DFT results

Within r2SCAN+rVV10, a freestanding (-101)-oriented monoclinic Hf0.5Zr0.5O2 (P21/c) thin film with a thickness of 8 cation layers (layered Hf/Zr ordering, 1 adsorbed NH3 per face, 35 Å² surface cell) (remark: the same calculation in HSE06 missed its lab check; sensitive to the arrangement of H; the k-mesh can miss a band edge) is found to have an ionisation energy (from the bulk band edge, mean of both faces) of 4.48 eV.

a free-standing (011) slab of polar orthorhombic (Pca21) HfO2 with 8 cation layers (polar axis along c, 4 H2O adsorbed on each surface and 1 H⁺ transferred from the positive to the negative surface per 37 Å² cell) was studied in r2SCAN+rVV10 (remark: the same calculation in HSE06 missed its lab check; some molecules are loosely bound and turn easily; sensitive to the arrangement of H; the k-mesh can miss a band edge), where its ionisation energy (from the bulk band edge, polarization's positive face) equals 7.12 eV and its ionisation energy (from the bulk band edge, polarization's negative face) equals 5.54 eV.

a freestanding (100)-oriented monoclinic ZrO2 (P21/c) thin film with a thickness of 6 cation layers (pristine surface, (1×2) cell) was studied in one-shot HSE06 on r2SCAN+rVV10 orbitals and geometries (remark: not checked against measurements; the k-mesh can miss a band edge), where its ionisation energy (mean of both faces) equals 8.26 eV, its electron affinity (mean of both faces) equals 3.16 eV and its computed band gap (counting any surface states) equals 5.10 eV.